- bare rutile TiO2(110), ordered monolayer of the carboxylic acid C13H10O2 (R-COOH → RCOO* + H*, R = biphenyl-4-yl, H* on a surface anion), 3.49 molecules per nm², 2 per cell: rev-vdW-DF2 (remark: this kind of calculation missed its lab check; sensitive to the slab's thickness; such tilts were far too large) mean tilt angle θ of the tails relative to the surface normal 37 degrees